Calculations on an O vacancy with added S near the interface of amorphous Al2O3 on amorphous In3GaZn2O8 (0.4 Å into the amorphous In3GaZn2O8 from interface 1) with HSE06 (remark: one site in one model; a metastable level; this method missed its lab check) yield a thermodynamic charge-state transition energy (+1/0) measured from the valence band top of amorphous In₃GaZn₂O₈ of 1.19 eV. Calculations on V_O with added H near the a-HfO₂/a-In₃GaZn₂O₈ interface (2.9 Å from interface 1 on the amorphous In₃GaZn₂O₈ side) with HSE06 (remark: one site in one model; one charge is only metastable; the glass itself may hold the carrier; the passivant doesn't stay bonded at the defect; includes a wider rearrangement of the stack; its depth differs with its charge; this method missed its lab check) yield a thermodynamic charge-state transition energy (+3/+1) measured from the valence band top of amorphous In₃GaZn₂O₈ of 2.54 eV.